First-principles data

PtCoO2 in R-3m, (11-20) surface, 5.6 Å film
functional: DFT-PBEsol
mean nearest-neighbor separation: 1.875 Å
film thickness measured between the outermost atomic centers: 4.189 Å
minimum nearest-neighbour distance: 1.836 Å

SrAs in P-62m, (10-10)-oriented surface, 14.3 Å thin film
functional: DFT-PBEsol
mean nearest-neighbor separation: 2.814 Å
film thickness measured between the outermost atomic centers: 11.85 Å
minimum nearest-neighbour distance: 2.512 Å

CuAl2SiN4 in P-6m2, (11-20) surface, 7.9 Å film
functional: DFT-PBEsol
mean nearest-neighbor separation: 1.819 Å
film thickness measured between the outermost atomic centers: 7.508 Å
minimum nearest-neighbour distance: 1.630 Å

ordered Hf0.5Zr0.25Ti0.25NBr in Fmm2, 2D sheet, 2L
functional: r²SCAN+D3(BJ)
mean nearest-neighbor separation: 2.269 Å
height difference Δz between the highest and lowest atoms: 14.41 Å
mean interlayer d-spacing: 8.610 Å

ScB2, thin (11-20)-oriented layer, thickness ~8 Å, Zr replacing the outermost Sc atoms
functional: DFT-PBEsol
mean nearest-neighbor separation: 1.982 Å
height difference Δz between the highest and lowest atoms: 6.405 Å
substituent–host NN distance in the slab: 2.541 Å

TiNbO4, thin (100)-oriented layer, thickness ≈ 13 Å, indexed as {110} in the underlying tetragonal cell, Se substituted for the outermost O
functional: DFT-PBEsol
mean nearest-neighbor separation: 1.993 Å
height difference Δz between the highest and lowest atoms: 14.49 Å
substituent–host NN distance in the slab: 2.488 Å

HfZrN in Pmn21, (100) surface, 6.6 Å film
functional: DFT-PBE
mean nearest-neighbor separation: 2.135 Å
film thickness measured between the outermost atomic centers: 4.762 Å
minimum nearest-neighbour distance: 2.043 Å

In2SbCl in P-6m2, 2D sheet, 3L
functional: rev-vdW-DF2
mean nearest-neighbor separation: 2.879 Å
height difference Δz between the highest and lowest atoms: 15.61 Å
mean interlayer d-spacing: 6.157 Å

As4Se5S, sheet
functional: DFT-PBE
mean nearest-neighbor separation: 2.389 Å
height difference Δz between the highest and lowest atoms: 2.877 Å
cell length b: 11.86 Å
average distance between S and its 2 nearest neighbours: 2.311 Å
average distance between Se and its 2 nearest neighbours: 2.440 Å

thenardite (Na2SO4) in Fddd, (010) surface, 12.2 Å film
functional: DFT-PBEsol
mean nearest-neighbor separation: 1.727 Å
film thickness measured between the outermost atomic centers: 11.58 Å
minimum nearest-neighbour distance: 1.477 Å

PbHfO3 in Pnma, (001)-oriented surface, 5.8 Å thin film
functional: DFT-PBEsol
mean nearest-neighbor separation: 2.048 Å
film thickness measured between the outermost atomic centers: 4.560 Å
minimum nearest-neighbour distance: 1.930 Å

ZrPtGe2 in Pmn21, (100) surface, 4.1 Å film
functional: DFT-PBE
mean nearest-neighbor separation: 2.645 Å
film thickness measured between the outermost atomic centers: 3.010 Å
minimum nearest-neighbour distance: 2.612 Å